formula	symmetry	system	functional	result
ZnSrGe₂O₆	R3̄	-	DFT-HSE06	theoretical smallest direct gap 5.029 eV; hole mass (harmonic mean over directions) 1.997 m_e; shear modulus (Hill average) 56.39 GPa; Young's modulus (Hill average) 145.8 GPa; elastic constant C11 284.3 GPa; elastic constant C12 100.0 GPa
CoI₃	C2/m	+1.6% [010] uniaxial strain, lateral dimensions fixed	DFT (LDA)	theoretical smallest direct gap 0.543 eV
ordered GaTe₀.₅S₀.₅	R3m	-	sX-LDA	theoretical smallest direct gap 1.098 eV; hole mass (harmonic mean over directions) 0.462 m_e
CdCu₂SiSe₂Te₂	C2	-3% uniaxial deformation along [001]	mBEEF	theoretical smallest direct gap 0.843 eV